Task: estimate the PET-MAD-S 1.6+D3(BJ) (machine-learned potential) result for SrLi₄N₂ [I4₁/amd] (ε_biax = -1% in the (001) plane).
Answer: volume 13 Å³ per atom

Q: What does PET-OMat-S (machine-learned potential) give for Sn₃GeSi₂N₈ [Pm] (ε_[010] = +0.75%, uniaxial)?
A: The volume is 14 Å³ per atom.